Mo(NH<sub>2</sub>)Cl<sub>3</sub>_ads → MoCl<sub>3</sub>_ads + NH<sub>2</sub>_ads on Mo<sub>2</sub>N(001) (β phase, Mo/N surface termination) by rev-vdW-DF2 (remark: this method missed its lab check) => activation energy from the adsorbed reactant 1.10 eV
reaction AlH2(Me-amd)* → AlH(Me-amd)* + H* on Ir(111), Me-amd: N,N'-dimethylacetamidinate by RPBE//rev-vdW-DF2 (remark: a bond is so stretched that an adsorbate may be little more than its pieces) => activation energy from the adsorbed reactant 0.12 eV
surface reaction Al(CH3CH(CH2)CH3)Cl2(ads) → AlCl2(ads) + CH3CH(CH2)CH3(ads) on IrAl(110), Al/Ir-terminated by rev-vdW-DF2 (remark: this method missed its lab check; an earlier saddle may be higher) => activation energy from the adsorbed reactant 0.09 eV, TS energy vs. gas-phase reactant -2.08 eV
dissociation of adsorbed MoOCl into MoO* and Cl* on Si-terminated Mo<sub>3</sub>Si(110) by RPBE//rev-vdW-DF2 => activation energy from the adsorbed reactant 1.02 eV